Within evGW0@r2SCAN, MgRbAsBr3Cl3 (space group No. 1) is found to have a theoretical band gap of 5.51 eV.